DFT-LDA predicts that ZrSnS2Se2 (P-3m1) has an electron band mass of 0.49 m0. MGGAC gives Ag2MnF6 (C2/m, #12) (remark: doubtful) an electron band mass of 1.72 m0.